DFT results

Crystal & Symmetry & Case & Method & Remark & Result \\
\hline
W3Mo2N5 & Cm & (001) plane strained biaxially by -0.5% & PET-OMat-S (machine-learned potential) & - & volume 10.2 Å³/atom \\
ZrNb2Si2C5 & P3m1 & P3m1 ordering, 20% unlike pairs & revTPSS & - & density of states within about 0.4 eV of the Fermi level 0.292 states/eV per atom \\
WRu8 & I4/mmm & strained +3% in shear between [001] and [110] & HSE12s & - & calculated band gap 0.00 eV \\
Fe5Zn & P4/mmm & - & BLYP & - & net moment 1.87 μB/atom \\
In2PbC & P63/mmc & - & LDA & - & lowest optical phonon at the zone centre (negative if imaginary) 27.53 cm⁻¹ \\
Mn3AlB4 & Pmmm & - & PBEsol+DMFT & - & largest lasting moment of a d shell in the paramagnet 1.362 μB; largest instantaneous moment of a d shell 2.210 μB \\
Al5N3O3 & Pmm2 & - & GGA-PBEsol & doubtful & hole mass (harmonic mean over directions) 2.357 m_e \\
PbSb2O6 & P-31m & at 7.5 GPa & GGA-PBEsol & - & static permittivity 13.2 \\
Ca8CoNi3 & Pm & - & PET-OMat-S (machine-learned potential) & - & energy of formation -0.07 eV/atom \\
Ir21B6Sn2 & Fm-3m & at 20 GPa & r²SCAN & - & density of states within about 0.4 eV of the Fermi level 0.582 states/eV per atom \\
Pd5Cu3 & C2/m & - & GGA-PBEsol & - & energy of formation 0.01 eV/atom \\
ZnGaNO & Pca21 & - & AM05 & doubtful & reflectance at 589 nm 16.01 %; extinction coefficient at 589 nm 0.254 \\
HfZr3Co4Pt4In4 & P-43m & - & mBEEF & doubtful: it includes the strain energy of another functional's geometry & energy of formation -0.77 eV/atom \\
Sn3S2Te4 & P3m1 & - & r2SCAN+rVV10 & - & volume 29.3 Å³/atom \\
ZnN6 & C2 & at 2 GPa & vdW-DF2 & - & onset of strong absorption (10 per μm) 3.772 eV; reflectance at 589 nm 14.31 %; refractive index at 589 nm 2.217; extinction coefficient at 589 nm 0.000; refractive index at 193 nm 0.800; extinction coefficient at 193 nm 1.806 \\
Ru3IrNiAl5 & P4mm & - & OFR2 & - & density of states within about 0.2 eV of the Fermi level 0.500 states/eV per atom \\